Computed values

- Ag1 Li2 S3 Se1 V1 (Cm): r²SCAN mass density 2.721 g/cm3, average distance from each atom to its closest neighbor 2.292 angstrom, mean Ag–neighbor distance (4 nearest neighbors) 2.537 angstrom, mean Li–neighbor distance (4 nearest neighbors) 2.462 angstrom
- Ti-Rh-Ni-Pd compound Ti4Rh8NiPd3 (I4/mmm): r²SCAN mass density 10.34 g/cm3, average distance from each atom to its closest neighbor 2.653 angstrom, unit cell dimension a 7.741 angstrom, length of lattice vector c 7.463 angstrom, mean Ni–neighbor distance (12 nearest neighbors) 2.666 angstrom, mean Pd–neighbor distance (12 nearest neighbors) 2.717 angstrom
- CO2 (carbon dioxide) (C2): r²SCAN mass density 2.653 g/cm3, average distance from each atom to its closest neighbor 1.385 angstrom, unit cell dimension a 6.043 angstrom, cell parameter along the b axis 9.994 angstrom, length of lattice vector c 4.001 angstrom, conventional unit cell angle β 114.2 ° [measured: CO2 (solid, Pa-3): density 1.565 g/cm³ (193 K)]
- Sr2LiAg3Al2Se8 (P2): GGA-PBEsol mass density 5.209 g/cm3, average distance from each atom to its closest neighbor 2.540 angstrom, unit cell dimension a 6.990 angstrom, cell parameter along the b axis 7.759 angstrom, length of lattice vector c 7.003 angstrom, conventional unit cell angle β 90.11 °
- Ba3 Cu2 O14 Si4 Sr1 (Cm): HSE mass density 4.461 g/cm3, average distance from each atom to its closest neighbor 1.813 angstrom, unit cell dimension a 11.63 angstrom, cell parameter along the b axis 11.77 angstrom, length of lattice vector c 5.238 angstrom, conventional unit cell angle β 90.35 °
- lead cadmium tin telluride PbCdSn3Te5 (Cm): r²SCAN mass density 6.812 g/cm3, average distance from each atom to its closest neighbor 3.084 angstrom, unit cell dimension a 14.16 angstrom, cell parameter along the b axis 6.371 angstrom, length of lattice vector c 10.02 angstrom, conventional unit cell angle β 134.9 °
- MgHg2Se3 (Cm): r²SCAN mass density 6.452 g/cm3, average distance from each atom to its closest neighbor 2.619 angstrom, unit cell dimension a 7.484 angstrom, cell parameter along the b axis 12.96 angstrom, length of lattice vector c 7.458 angstrom, conventional unit cell angle β 109.5 °
- V-Fe-Sn-Pb compound VFe2SnPb2 (Amm2): r²SCAN mass density 9.464 g/cm3, average distance from each atom to its closest neighbor 2.710 angstrom, unit cell dimension a 4.566 angstrom, cell parameter along the b axis 5.426 angstrom, length of lattice vector c 9.854 angstrom, mean Sn–neighbor distance (6 nearest neighbors) 2.768 angstrom